{"compound": "cadmium ejected from its site in the GaP lattice", "method": "VASP (LDA)", "displacement threshold [eV]": 9.45, "barrier against return [eV]": 0.339, "pair's relaxation volume [Å³]": -5.66}